Calculated properties

[vdW-DF-cx] NiV2Se4, (010) film, about 8 Å thick, with Te for the outermost Se: work function = 4.71 eV
[HSE12] orthorhombic Fe5Ga [Cmmm, no. 65], (100) slab, slab thickness = 7.8 Å: work function = 4.59 eV
[BLYP] tetragonal Sc3TiIr4 [P4/mmm, no. 123], (110) slab, slab thickness = 6.6 Å: work function = 3.50 eV
[DFT-LDA] rhombohedral Y3Sc2 [R-3m, no. 166], (11-20) slab, slab thickness = 6.8 Å: work function = 3.17 eV
[DFT (PBEsol)] hexagonal Y3PdAl5 [P-62m, no. 189], (10-10) slab, slab thickness = 18.1 Å: work function = 3.41 eV
[HSE06 hybrid DFT] rhombohedral Ru5Ni [R32, no. 155], (10-10) slab, slab thickness = 8.0 Å: work function = 4.46 eV
[HSE03] tetragonal CrPd8 [I4/mmm, no. 139], (110) slab, slab thickness = 11.6 Å (remark: not the ground state): work function = 4.99 eV
[BEEF-vdW] tetragonal Y4RuCu3 [P4/mmm, no. 123], (110) slab, slab thickness = 12.0 Å: work function = 3.53 eV
[DFT-LDA] monoclinic TaW2Mo8 [C2/m, no. 12], (001) slab, slab thickness = 17.8 Å: work function = 3.90 eV
[optB88-vdW] cubic Rh [Fm-3m, no. 225], (001) slab, slab thickness = 9.4 Å: work function = 5.44 eV; vs expt.: Rh (Fm-3m): work function = 4.98 eV (thermionic)
[DFT (PBEsol)] trigonal SrCaNi3 [P3m1, no. 156], (11-20) slab, slab thickness = 6.0 Å: work function = 3.23 eV
[r2SCAN meta-GGA] rhombohedral AuSn2Bi [R-3m, no. 166], (11-20) slab, slab thickness = 6.4 Å: work function = 4.24 eV